Simulation summary

RbBiSi₂O₆ (space group C2, No. 5) / r2SCAN / E_f: -2.36 eV atom⁻¹
MnSbF₈ (space group C2, No. 5) / r2SCAN+U / E_f: -2.52 eV atom⁻¹
monoclinic LaPt₂Ge₂ (space group P2₁/c, No. 14) / r2SCAN / E_f: -1.04 eV atom⁻¹
NaGa₄Br₅ (space group Cmcm, No. 63) / r2SCAN+rVV10 / E_f: -0.75 eV atom⁻¹
sodium lanthanum oxide (space group I4₁/amd, No. 141) / HSE06 / E_f: -2.74 eV atom⁻¹
hafnium(III) chloride (space group P6̄2m, No. 189) / r2SCAN+rVV10 / E_f: -2.02 eV atom⁻¹; vs experiment: HfCl3 (phase not stated): formation enthalpy -195 kcal/mol (298 K)
Ba2TlIn (space group Fm-3m) / r2SCAN / E_f: -0.52 eV atom⁻¹
InGa3O3N2 (space group P63mc) / r2SCAN / E_f: -1.35 eV atom⁻¹